First-principles data

Ba₂Ag₂S₂Se in C2/m (+1.5% equibiaxial strain in (001)) was studied in HSE06, where its calculated smallest direct gap equals 2.040 eV, its energy relative to the unstrained cell equals 3.333 meV/atom and its mean in-plane stress, positive in tension equals 1.206 GPa. BaAu2SiSe2Te2 in C2 was studied in r²SCAN, where its calculated smallest direct gap equals 1.050 eV.